DFT results

Calculations on the (110) surface of MgHf3Pt2 (space group Pmc21) (7.8 Å film) with DFT-PBEsol yield a surface energy of 1.98 J/m^2.